{"formula": "orthorhombic Ca2Si", "case": "(011) slab", "xc": "r²SCAN", "surface formation energy [J/m^2]": 0.80}